DFT results

We ran MACE-MPA-0 (machine-learned potential) on Ir₃SiO₈ [Immm] and found that its lowest optical phonon frequency at Γ (imaginary shown as negative) is 127.2 cm⁻¹. When intermetallic Ti₂Au₂Al₃Ga [Fmmm] is calculated with r²SCAN, the DOS within ~0.2 eV of E_F is 0.462 states/eV per atom. When the bismuth iron fluoride BiFe₂F₉ [P321] is calculated with PET-OMat-S (machine-learned potential) (remark: not the ground state; doubtful: it relaxed to a cell whose proportions differ from the given one's by over 8%), the lowest optical phonon frequency at Γ (imaginary shown as negative) is 72.89 cm⁻¹. We ran TASK on the lead zirconium titanium oxide Pb₂ZrTiO₆ [P4/mmm] and found that its theoretical minimum direct band gap is 2.595 eV. When C₆H₆N₂O₄Se [Cc] is calculated with r2SCAN+D4, the conduction-band effective mass is 4.42 m_0. We ran r²SCAN on intermetallic Ta₄Mo₃ [C2/m] (+1% biaxial strain in the (001) plane) and found that its longest Mo–neighbour distance in the first coordination sphere is 2.864 Å and its perpendicular strain ε_⊥ along the (001) normal is -0.856 %. We ran PBEsol on the yttrium scandium gallium nitride YSc₂Ga₂N₅ [R3m] and found that its V/N is 11.1 Å3/atom. We ran LAK on InSiO₃ [P3̄1m] (on the lattice of InGeO3) and found that its directionally averaged hole effective mass (harmonic mean) is 1.125 m_0. We ran PET-OMat-S (machine-learned potential) on intermetallic HfCrAl₆ [P4/mmm] (remark: without LO-TO splitting) and found that its maximum zone-center phonon frequency (no LO-TO splitting) is 351 cm⁻¹. We ran EV93 on K₄CuAgSbBi [Cm] (+0.5% uniaxial strain along [001]) and found that its directionally averaged hole effective mass (harmonic mean) is 1.557 m_0. We ran HSE06 on Cs2SH2Br4 [I4/mmm] and found that its formation energy from the elements is -0.54 eV per atom. When ScHfP2 [P4/mmm] is calculated with PET-OMAD-S (machine-learned potential), the bulk modulus K is 129 GPa.